Computed values

| crystal | space group | theory | net spin moment [μB per atom] |
|---|---|---|---|
| Fe(OH)3·H2O | #7 | r²SCAN+U+rVV10 | 0.0 |
| CsNaS | #198 | r2SCAN meta-GGA | 0.0 |
| Bi3Se4 | R-3m | r²SCAN+rVV10 | 0.0 |
| NaSi2B12O5 | #12 | r²SCAN+rVV10 | 0.0 |
| ordered PdI2.5Br0.5 | #5 | r²SCAN+rVV10 | 0.0 |
| Co3NiH2 | #123 | r²SCAN+rVV10 | 0.9 |
| RbCu4Se4 | #65 | r2SCAN meta-GGA | 0.0 |
| FrAcSiS4 | P212121 | HSEsol | 0.0 |
| TaPt | #51 | GGA-PBE | 0.0 |
| Na6ZrO5 | #107 | HSE06 hybrid DFT | 0.0 |
| KMn2AsTe | #107 | r²SCAN+rVV10 | 0.0 |
| TlAlSi2S6 | #140 | r²SCAN+rVV10 | 0.0 |
| CoAlSe2 | #122 | r2SCAN meta-GGA | 0.0 |
| La2Pt2CdH5 | #127 | r²SCAN+D4 | 0.0 |
| Rb2SiBrF5 | #107 | r²SCAN+rVV10 | 0.0 |
| Cr2VO4(AsO4) | Amm2 | r2SCAN meta-GGA | 0.0 |